Computed values

Within r2SCAN+rVV10, BaSn2S5 (Pccn) is found to have an electric field gradient Vzz at Ba of 6.19 ×10²¹ V/m², a (Vxx − Vyy)/Vzz at the Ba site of 0.32, a Ba NQCC (absolute value) of 35.3 MHz, a highest zero-field quadrupole resonance frequency of the Ba nuclei of 18.0 MHz, an electric field gradient Vzz at Sn of 2.59 ×10²¹ V/m² and a (Vxx − Vyy)/Vzz at the Sn site of 0.23. Eu2LuS3 (P-3m1, #164) was studied in r²SCAN, where its electric field gradient Vzz at Eu equals -2.06 ×10²¹ V/m², its (Vxx − Vyy)/Vzz at the Eu site equals 0.00, its Eu NQCC (absolute value) equals 45.0 MHz, its highest zero-field quadrupole resonance frequency of the Eu nuclei equals 13.5 MHz, its electric field gradient Vzz at Lu equals 2.41 ×10²¹ V/m² and its (Vxx − Vyy)/Vzz at the Lu site equals 0.00. Rb2CdAsH (P21/m, #11) was studied in r2SCAN+rVV10, where its electric field gradient Vzz at H equals 0.45 ×10²¹ V/m², its (Vxx − Vyy)/Vzz at the H site equals 0.07, its H NQCC (absolute value) equals 0.031 MHz and its highest zero-field quadrupole resonance frequency of the H nuclei equals 0.024 MHz. Sr3NbAs3O (Pnma) was studied in r2SCAN+rVV10, where its electric field gradient Vzz at Nb equals -5.01 ×10²¹ V/m², its (Vxx − Vyy)/Vzz at the Nb site equals 0.38, its Nb NQCC (absolute value) equals 38.8 MHz, its highest zero-field quadrupole resonance frequency of the Nb nuclei equals 6.39 MHz, its electric field gradient Vzz at O equals -0.41 ×10²¹ V/m² and its (Vxx − Vyy)/Vzz at the O site equals 0.65. Within r2SCAN+rVV10, KPbYCl6 (P-31c) is found to have an electric field gradient Vzz at Y of 0.78 ×10²¹ V/m², a (Vxx − Vyy)/Vzz at the Y site of 0.00, an electric field gradient Vzz at Cl of -4.69 ×10²¹ V/m², a (Vxx − Vyy)/Vzz at the Cl site of 0.48, a Cl NQCC (absolute value) of 9.26 MHz and a highest zero-field quadrupole resonance frequency of the Cl nuclei of 4.81 MHz. Cs2TlBi (P21/m, #11) was studied in r2SCAN+rVV10, where its electric field gradient Vzz at Tl equals 68.4 ×10²¹ V/m², its (Vxx − Vyy)/Vzz at the Tl site equals 0.24, its electric field gradient Vzz at Bi equals 20.3 ×10²¹ V/m², its (Vxx − Vyy)/Vzz at the Bi site equals 0.46, its Bi NQCC (absolute value) equals 208 MHz and its highest zero-field quadrupole resonance frequency of the Bi nuclei equals 34.0 MHz. Within r²SCAN, TlCd2PaO6 (R3) is found to have an electric field gradient Vzz at Tl of 5.11 ×10²¹ V/m², a (Vxx − Vyy)/Vzz at the Tl site of 0.00, an electric field gradient Vzz at Pa of 3.05 ×10²¹ V/m² and a (Vxx − Vyy)/Vzz at the Pa site of 0.00. Within r²SCAN, YPd8Ag2 (C2/m, #12) is found to have an electric field gradient Vzz at Y of 0.96 ×10²¹ V/m², a (Vxx − Vyy)/Vzz at the Y site of 0.42, an electric field gradient Vzz at Ag of -0.87 ×10²¹ V/m² and a (Vxx − Vyy)/Vzz at the Ag site of 0.32. Hf4CO (I41md, #109) was studied in r²SCAN, where its electric field gradient Vzz at C equals -0.51 ×10²¹ V/m², its (Vxx − Vyy)/Vzz at the C site equals 0.08, its electric field gradient Vzz at O equals 0.56 ×10²¹ V/m², its (Vxx − Vyy)/Vzz at the O site equals 0.10, its O NQCC (absolute value) equals 0.346 MHz and its highest zero-field quadrupole resonance frequency of the O nuclei equals 0.103 MHz. Within r2SCAN+rVV10, Y4ZnPTe2 (P2/m) is found to have an electric field gradient Vzz at Zn of -4.51 ×10²¹ V/m², a (Vxx − Vyy)/Vzz at the Zn site of 0.55, a Zn NQCC (absolute value) of 13.3 MHz, a highest zero-field quadrupole resonance frequency of the Zn nuclei of 3.79 MHz, an electric field gradient Vzz at P of 0.47 ×10²¹ V/m² and a (Vxx − Vyy)/Vzz at the P site of 0.22. Within r²SCAN, LaMg2Zn4 (I4/mmm, #139) is found to have an electric field gradient Vzz at La of 1.83 ×10²¹ V/m², a (Vxx − Vyy)/Vzz at the La site of 0.00, a La NQCC (absolute value) of 9.11 MHz, a highest zero-field quadrupole resonance frequency of the La nuclei of 1.95 MHz, an electric field gradient Vzz at Mg of -0.03 ×10²¹ V/m² and an electric field gradient Vzz at Zn of -2.10 ×10²¹ V/m². Within r²SCAN, Dy2GeO5 (C2/c, #15) is found to have an electric field gradient Vzz at Ge of 4.22 ×10²¹ V/m², a (Vxx − Vyy)/Vzz at the Ge site of 0.97, a Ge NQCC (absolute value) of 20.0 MHz and a highest zero-field quadrupole resonance frequency of the Ge nuclei of 3.07 MHz. Within r²SCAN, KB6 (Pm-3m, #221) is found to have an electric field gradient Vzz at K of 0.00 ×10²¹ V/m², an electric field gradient Vzz at B of -1.76 ×10²¹ V/m², a (Vxx − Vyy)/Vzz at the B site of 0.00, a B NQCC (absolute value) of 1.73 MHz and a highest zero-field quadrupole resonance frequency of the B nuclei of 0.866 MHz. SrLa2O4 (Fd-3m) was studied in r²SCAN, where its electric field gradient Vzz at Sr equals 0.00 ×10²¹ V/m², its electric field gradient Vzz at La equals -11.7 ×10²¹ V/m², its (Vxx − Vyy)/Vzz at the La site equals 0.00, its La NQCC (absolute value) equals 58.2 MHz, its highest zero-field quadrupole resonance frequency of the La nuclei equals 12.5 MHz and its electric field gradient Vzz at O equals 0.28 ×10²¹ V/m². AgBr2Cl (Cm, #8) was studied in r2SCAN+rVV10, where its electric field gradient Vzz at Ag equals 5.99 ×10²¹ V/m², its (Vxx − Vyy)/Vzz at the Ag site equals 0.22, its electric field gradient Vzz at Cl equals 12.1 ×10²¹ V/m², its (Vxx − Vyy)/Vzz at the Cl site equals 0.15, its Cl NQCC (absolute value) equals 24.0 MHz and its highest zero-field quadrupole resonance frequency of the Cl nuclei equals 12.0 MHz. MgMnP4O12 (C2/c, #15) was studied in r2SCAN+U, where its electric field gradient Vzz at Mg equals 0.65 ×10²¹ V/m², its (Vxx − Vyy)/Vzz at the Mg site equals 0.09, its Mg NQCC (absolute value) equals 3.14 MHz, its highest zero-field quadrupole resonance frequency of the Mg nuclei equals 0.941 MHz, its electric field gradient Vzz at Mn equals 3.24 ×10²¹ V/m² and its (Vxx − Vyy)/Vzz at the Mn site equals 0.78. MgCuSn2As4 (I-4, #82) was studied in r2SCAN+rVV10, where its electric field gradient Vzz at Mg equals -0.13 ×10²¹ V/m², its (Vxx − Vyy)/Vzz at the Mg site equals 0.00, its Mg NQCC (absolute value) equals 0.635 MHz, its highest zero-field quadrupole resonance frequency of the Mg nuclei equals 0.190 MHz, its electric field gradient Vzz at Cu equals 0.68 ×10²¹ V/m² and its (Vxx − Vyy)/Vzz at the Cu site equals 0.00. Ra(H2PO2)2 (Ccce, #68) was studied in r2SCAN+rVV10, where its electric field gradient Vzz at Ra equals 16.5 ×10²¹ V/m², its (Vxx − Vyy)/Vzz at the Ra site equals 0.17, its electric field gradient Vzz at H equals 1.65 ×10²¹ V/m², its (Vxx − Vyy)/Vzz at the H site equals 0.02, its H NQCC (absolute value) equals 0.114 MHz and its highest zero-field quadrupole resonance frequency of the H nuclei equals 0.086 MHz. Within r²SCAN, TiMoCr4 (F-43m) is found to have an electric field gradient Vzz at Ti of 0.00 ×10²¹ V/m², an electric field gradient Vzz at Mo of 0.00 ×10²¹ V/m², an electric field gradient Vzz at Cr of -2.16 ×10²¹ V/m², a (Vxx − Vyy)/Vzz at the Cr site of 0.00, a Cr NQCC (absolute value) of 7.82 MHz and a highest zero-field quadrupole resonance frequency of the Cr nuclei of 3.91 MHz. Within r2SCAN+U, Li2NiW2O8 (P-1, #2) is found to have an electric field gradient Vzz at Li of -0.06 ×10²¹ V/m², a (Vxx − Vyy)/Vzz at the Li site of 0.88, a Li NQCC (absolute value) of 0.058 MHz, a highest zero-field quadrupole resonance frequency of the Li nuclei of 0.033 MHz, an electric field gradient Vzz at Ni of 2.49 ×10²¹ V/m² and a (Vxx − Vyy)/Vzz at the Ni site of 0.82. Within r2SCAN+rVV10, Rb3Tl2I5 (C2/m) is found to have an electric field gradient Vzz at Tl of 1.11 ×10²¹ V/m² and a (Vxx − Vyy)/Vzz at the Tl site of 0.50. Li4TeS (P4/mmm) was studied in r²SCAN, where its electric field gradient Vzz at S equals -2.01 ×10²¹ V/m², its (Vxx − Vyy)/Vzz at the S site equals 0.00, its S NQCC (absolute value) equals 3.37 MHz and its highest zero-field quadrupole resonance frequency of the S nuclei equals 1.69 MHz. Ba6Ga2NF (Fm-3m, #225) was studied in r2SCAN+rVV10, where its electric field gradient Vzz at F equals 0.00 ×10²¹ V/m². Lu5Co4Ge10 (P4/mbm, #127) was studied in r²SCAN, where its electric field gradient Vzz at Co equals 3.18 ×10²¹ V/m², its (Vxx − Vyy)/Vzz at the Co site equals 0.58, its Co NQCC (absolute value) equals 32.3 MHz and its highest zero-field quadrupole resonance frequency of the Co nuclei equals 6.69 MHz.